At the DFT-r2SCAN level, an O atom (bonded to 1 In, 2 Ga and 1 Zn; 2.87 Å from the defect) at an O vacancy holding one H (charge +1; as H on metal; the missing O was bonded to 2 In, 1 Ga and 1 Zn; nearest metals Ga at 1.6 Å, Zn at 2.0 Å, In at 2.2 Å, In at 2.6 Å and Zn at 3.3 Å) in amorphous InGaZnO4 generated with a cooling rate of 3 K/ps (remark: not checked against measurements; a learned potential made the glass; without the cell's charged background, about 0.2 eV higher per unit of positive charge; with the core hole its sign may differ) shows an O 1s XPS binding energy shift (initial-state approximation) referenced to the mean of all O sites in the defect-free film of 0.94 eV and a defect-induced initial-state shift in the O 1s binding energy of the same atom of 0.30 eV.